[DFT-r2SCAN] S_Al substitution at the Σ5 (310)[001] STGB in Cu3Au-type Al3Sc, segregant areal density 1.89 nm^-2: shortest S–Al interatomic distance = 2.29 Å, shortest S–Sc interatomic distance = 2.64 Å, dilation normal to the GB plane relative to the clean GB = 0.11 Å
[DFT-r2SCAN] S at the asymmetric 31° grain boundary (-5 -3 4)/(-3 2 1) in θ-CuAl2, lowest-energy configuration found, 3.63 solute atoms/nm² (remark: the solute changed the boundary's structure; a lower structure may exist): shortest S–Al interatomic distance = 2.27 Å, mean Voronoi cell volume of solute S = 19.8 Å^3
[DFT-r2SCAN] Al (Fm-3m), Cu-S pair (Cu on Al's site and S off-centre on a vacant Al site), 108-site supercell, 4.34 Å apart, on lattice sites 3.99 Å apart, sharing no host neighbours, S beside 3 Al: minimum S-Al distance = 2.39 Å, displacement of S from the ideal lattice site = 0.67 Å